First-principles data

formula & symmetry & theory & resistivity from phonons at 300 K (in the basal plane) [μΩ cm] & resistivity from phonons at 300 K (along c) [μΩ cm] & electron-phonon coupling constant λ & electrons' mean free path at 300 K [nm] \\
\hline
TaVCN & P6$_3$mc, no. 186 & r²SCAN & 40.49 & 69.63 & 0.849 & 2.362 \\